DFT results

rhombohedral MgSnO3 (R3c, no. 161), -3% uniaxial strain along [0001] by rigid-ion Morse (force field) (remark: without LO-TO splitting) -> maximum zone-center phonon frequency (no LO-TO splitting) 814 cm⁻¹
L12 Ag3Au by MACE-MPA-0 (machine-learned potential) (remark: without LO-TO splitting) -> maximum zone-center phonon frequency (no LO-TO splitting) 144 cm⁻¹